DFT results

slab model of the tetragonal ZrO$_{2}$ (112) surface (P42/nmc, free-standing, 8 cation layers), indexed in a 3.6 × 3.6 × 5.2 Å basis, double-sided H$_{2}$O adsorption, 5 per side per 37 Å² cell; r2SCAN+rVV10 (remark: not checked against measurements; it may have no barrier to the lower form; only metastable); mean cation–O bond length for 3-coordinate O at the surface 2.09 Å; average Bader charge on surface O atoms bonded to 3 cations -1.30 e; average metal–OH bond length of surface μ_1-OH 2.16 Å; average Bader charge per surface OH with 1 cation neighbor -0.70 e; average metal–OH bond length of surface μ_2-OH 2.23 Å; mean Bader charge q$_{B}$ of surface OH species shared by 2 metal centres -0.71 e
a free-standing (111) film of 8 cation layers cut from polar orthorhombic (Pca21) HfO2, polar axis c, with 4 H2O taken up on each face per 45 Å² cell; r2SCAN+rVV10 (remark: not checked against measurements); ⟨M–O⟩ bond length of 3-coordinated O at the negative polar (P⁻) termination 2.10 Å; mean Bader charge on O atoms coordinated to 3 cations on the negatively poled surface -1.31 e; ⟨M–O⟩ bond length of 4-coordinated O at the negative polar (P⁻) termination 2.17 Å; mean Bader charge on O atoms coordinated to 4 cations on the negatively poled surface -1.34 e; mean M–(μ_1-OH) distance on the P− side 2.06 Å; mean Bader charge of OH ligands bound to 1 cation on the face at the negative end of the polarization -0.67 e
polar o-phase (Pca21) Hf$_{0.5}$Zr$_{0.5}$O$_{2}$ (111) film with 2 layers of metal ions and vacuum on both sides, in-plane cell relaxed, areas from the as-cut cell, no adsorbates, polar axis along [001], Hf and Zr on alternating planes, faces identified by the as-cut polarization; r2SCAN+rVV10 (remark: not checked against measurements; the film left that phase as it relaxed, and what it became depends on the search); ⟨d$_{M}$–O⟩ for μ_3-O at the positive polar surface 2.14 Å; average Bader charge of O_3c on the P+ surface -1.33 e; ⟨d$_{M}$–O⟩ for μ_4-O at the positive polar surface 2.19 Å; average Bader charge of O_4c on the P+ surface -1.34 e